First-principles data

When Cu substituting for Zn in tetragonal zinc difluoride (substituted fraction x = 1/8) is calculated with MACE-MPA-0+D3(BJ) (machine-learned potential), the energy of substitution is 2.73 eV.
When Sb substituting for Ge in GeSi4C [#156] (substituted fraction x = 1/4) is calculated with PBEsol, the energy of substitution is 0.63 eV.
We ran r2SCAN+rVV10 on P substituting for Se in Sn3SeTe2 [#164] (-0.75% biaxial strain in the (0001) plane (cubic {111}), 1 in 4 substituted) (remark: doubtful: it includes the strain energy of another functional's geometry) and found that its energy of substitution is 0.92 eV.
We ran PBE+D3 on Sb substituting for Ge in alpha-cristobalite GeO2 [P41212] (1 in 8) (remark: doubtful: it includes the strain energy of another functional's geometry) and found that its energy of substitution is 2.09 eV.